Computed values

DFT-r2SCAN predicts that Sc6C3S2 (space group C2/m) has a nearest neighbours (Sc–C) of 2.26 Å and a nearest neighbours (Sc–S) of 2.62 Å.

DFT-r2SCAN predicts that NiPt (space group P-1, #2) has a computed band gap of 0.00 eV. Experiment gives Pt0.5Ni0.5 (alloy, disordered fcc, Fm-3m) a band gap of 0 eV (a metal, no gap).